First-principles data

germanium impurity at the (11-24)[1-100] symmetric tilt boundary in hexagonal close-packed ruthenium (solute coverage of one atom per 0.65 nm²) was studied in r²SCAN (remark: this method missed its lab check), where its solute segregation energy to the lowest-energy site from a substitutional site in bulk Ru (negative if bound) equals -1.04 eV.